intermetallic BaNi3Ag2 (space group P6/mmm, no. 191) | SCAN (remark: doubtful: it includes the strain energy of another functional's geometry) | ΔE_f: 0.19 eV per atom
ZrNi2P2 (zirconium nickel phosphide) (space group P-3m1, no. 164) | GGA-PBEsol | volume per atom: 14.0 Å³/atom
intermetallic RuIr (space group P4/mmm, no. 123) | GGA-PBEsol | DOS near E_F (about ±0.2 eV): 0.892 states/eV per atom | mean Fermi speed: 7.119 10⁵ m/s | shear modulus (VRH average): 246.1 GPa | VRH Young's modulus: 604.5 GPa | elastic stiffness constant C11: 738.2 GPa | elastic stiffness constant C12: 133.3 GPa
C4Cr2SiZr (space group P3m1, no. 156), in the TiCr2SiC4 lattice | TPSS (remark: doubtful: the average over energy may be far from the value at the Fermi level itself, and can even change the other way) | DOS near E_F (about ±0.2 eV): 0.468 states/eV per atom
InScO3 (indium scandium oxide) (space group Imma, no. 74) | optB88-vdW (remark: doubtful: it includes the strain energy of another functional's geometry) | ΔE_f: -2.72 eV per atom
NaAg4Cl5 (space group I4/mmm) | HISS+SOC | K_0: 41 GPa
intermetallic Rh2Cd3AuZn6 (space group I4mm, no. 107) | r²SCAN | calculated band gap E_g: 0.00 eV
EuAg2Zn2 (space group I4/mmm), on the lattice of CaAg2Zn2 | GGA-PBEsol | lowest zone-center optical phonon frequency (negative if imaginary): 91.97 1/cm
Be2SnSiAs4 (space group I-4), -0.8% biaxial strain in the (110) plane | HSE | lattice strain Δd/d_0 of the (110) planes: 0.376 %
In (space group I4/mmm, no. 139), [001] axis strained uniaxially by +2% | BLYP (remark: doubtful) | strain-induced change in total energy: 0.465 meV/atom | tension-positive uniaxial stress: 0.103 GPa
ZnHfN2 (space group I-42d) | r²SCAN | lowest zone-center optical phonon frequency (negative if imaginary): 136.6 1/cm | ε_∞ (isotropic average): 6.267 | mean long-wavelength refractive index: 2.503 | double refraction (n_e − n_o): 0.059
Zr4Ta4AgAu3 (space group I4mm) | PET-OMAD-S (machine-learned potential) | S-wave velocity of the polycrystalline material: 1.966 km/s | elastic Debye temperature θ_D: 247.8 K